DFT results

LDA predicts that VHfSe<sub>4</sub> (#7) has a density of electronic states g(E) within roughly 0.4 eV on either side of the Fermi level of 0.388 states/eV per atom, a spin polarization around the Fermi energy of 73.42 % and a largest atomic spin magnetic moment of 1.347 μ_B.

GLLB-SC gives InAl3As4 (P-43m) (+1.5% uniaxial strain along [001]) a CBM effective mass of 0.13 m0.

PET-OMat-S (machine-learned potential) predicts that ordered ZnSe<sub>0.5</sub>Te<sub>0.5</sub> (#156) (-0.75% biaxial strain in the (11-20) plane) has a frequency of the lowest Γ-point optical mode (negative values denote imaginary frequencies) of 41.88 cm-1.

GGA-PBE predicts that hcp Ru (#194) has a density of electronic states g(E) within roughly 0.2 eV on either side of the Fermi level of 0.772 states/eV per atom and a Fermi velocity averaged over the Fermi surface of 7.039 10⁵ m/s.

PBE+D3(BJ) gives TiBr<sub>4</sub> (#15) (-2.4% biaxial strain in the (001) plane) a CBM effective mass of 3.89 m0.

GGA-PBEsol predicts that TaNbAsP (Imm2) (-3.6% biaxial strain in the (010) plane) has an a-axis length of 3.226 Å, a unit-cell parameter b of 3.527 Å, a c-axis lattice parameter of 11.03 Å, a ρ of 10.05 g/cm^3, an average distance from each atom to its closest neighbor of 2.505 Å and a shortest P–X distance (X in the first shell) of 2.462 Å.

GGA-PBE predicts that YIn2N3 (P-3m1) has a G<sub>VRH</sub> of 83.78 GPa, an isotropic Young's modulus in the Voigt–Reuss–Hill (VRH) scheme of 213.1 GPa, an elastic tensor component C<sub>11</sub> of 297.6 GPa, an elastic tensor component C<sub>12</sub> of 97.20 GPa and an elastic tensor component C<sub>13</sub> of 80.23 GPa.

RPBE gives Mg2TiSiO6 (R3) (remark: doubtful: it includes the strain energy of another functional's geometry) an enthalpy of formation of -2.57 eV atom⁻¹.

LDA predicts that VZrS<sub>2</sub>Se<sub>2</sub> (#6) (+2% uniaxial strain along [001]) has a computed band gap E<sub>g</sub> of 0.00 eV.

mBJ gives Ta<sub>2</sub>LuYO<sub>8</sub> (#5) (+1.2% biaxial strain in the (001) plane) a computed direct band gap of 5.529 eV.

GGA-PBE gives NiCoSi (#156) a net magnetic moment μ of 0.04 μB/atom.

PET-MAD-S 1.6 (machine-learned potential) gives PtNa<sub>2</sub>O<sub>3</sub> (#70) (-3% biaxial strain in the (001) plane) a strain energy per atom of 13.72 meV/atom and a mean in-plane normal stress in the tension-positive convention of -6.949 GPa.